## BeK₄As₂ in #166
HSE06 results
calculated largest spacing between adjacent energy levels near the Fermi level: 1.567 eV
calculated E_gap (HOMO-LUMO): 1.567 eV

## MnCs₂Cl₆ in #225, neutral cesium monovacancy (V_Cs), 36-site supercell
r2SCAN results
total magnetic moment per cell: 13 μ_B
maximum local spin moment: 2.974 μ_B

## Pd₇Pt₄Rh in #164, gold substituting for platinum (Au_Pt) (site 2 of 2), doped with 25% gold
r2SCAN+SOC results
N(E) within ~0.4 eV of E_F: 1.436 states/eV per atom

## AlGa₂In₃As₆ in #1
RS-DDH results
calculated largest spacing between adjacent energy levels near the Fermi level: 0.729 eV
calculated E_gap (HOMO-LUMO): 0.729 eV

## Cd₃Mg₂STe₄ in #8
PBEsol results
remark: without LO-TO splitting
highest phonon wavenumber at q = 0 (without LO–TO splitting): 298 cm^-1

## W₅Ta₂ in #166, (0001) slab, 19.3-Å-thick slab
rMS-RPBEl results
N(E) within ~0.2 eV of E_F: 0.616 states/eV per atom

## Zn₂Pt₃La₂ in #11, gold substituting for zinc (Au_Zn), 1-in-8 replacement
r2SCAN results
unit-cell parameter a: 4.147 Å
lattice parameter b: 7.476 Å
length of lattice vector c: 9.776 Å
mean dopant–neighbour distance over the 10 closest atoms: 2.983 Å
change in average atomic volume: 0.761 %

## D019 Ti3Sn in P63/mmc
r2SCAN results
volume per atom: 18 Å³/atom